Simulation summary

crystal; space group; system; method; remark; result
monoclinic Pb₆S₂SeTe₃; No. 12; -; r2SCAN; -; calculated smallest direct gap 0.900 eV
PdPbS2Te; C2/m; -; r2SCAN+rVV10; -; direction-averaged hole mass mh (harmonic mean) 0.974 m₀
tetragonal TiTa₂Ge₂; No. 127; -; WC; -; density of states within about 0.2 eV of the Fermi energy 0.343 states/eV per atom
tetragonal NbMo₂O₆; No. 136; (100)-plane biaxial strain: +3%, cell clamped out of plane; r2SCAN; -; "mean nearest-neighbor separation 2.003 Å; smallest first-neighbour distance of oxygen 1.979 Å; maximum distance from O to its first-shell neighbors 2.179 Å"
pyrochlore bismuth pyrostannate; No. 227; -1% (110) biaxial strain; r2SCAN; doubtful; direction-averaged hole mass mh (harmonic mean) 2.928 m₀
tetragonal La₄Al₂O; No. 139; -; HSE06; -; V/N 28.8 Å3/atom
KNiO6I; P312; +2.4% uniaxial strain along [0001]; mTASK; -; "absorption edge at α = 10 μm⁻¹ 2.365 eV; reflectance at 589 nm 19.83 %; refractive index at 589 nm 2.604; k at 589 nm 0.069; refractive index at 193 nm 1.259; k at 193 nm 0.659"
kesterite CZSiS; No. 82; -; PBEsol; -; me* 0.21 m₀